Q: What does BEEF-vdW on rev-vdW-DF2 geometries give for an ordered monolayer of the sulfonic acid C8H18O3S (R-SO3H → RSO3* + H*, R = octyl, H* on a surface anion) on TiO₂ (anatase, (101) surface, no adsorbates) (1-molecule cell, 2.58 molecules/nm²) (remark: this kind of calculation missed its lab check; such changes were mostly too negative)?
A: The coating-induced work function change Δφ from the vacuum level shift under flat-band conditions is -0.13 eV.

Task: estimate the RPBE result for a single Cu adatom on bare TaC(100) (remark: the same calculation in r2SCAN+rVV10 missed its lab check on metal adatoms).
Answer: Eb of the adatom relative to the free atom (negative = bound) -1.754 eV